Simulation summary

Cl-modified Cu(100) (1.0 Cl nm⁻² added to the bare surface), recoil ejection of CuCl from the surface, single trajectory, E$_{recoil}$ = 5.193 eV, whole-group kick of CuCl (shared ligands counted) outward along the surface normal, 8 Cu-Cu + 3 Cl-Cu anchoring bonds, Cu depth 1.67 Å below the highest atom, 1.01 nm² cell at 0 K by r2SCAN molecular dynamics → kinetic energy of the CuCl along the normal (at 186.65 fs) 0.50 eV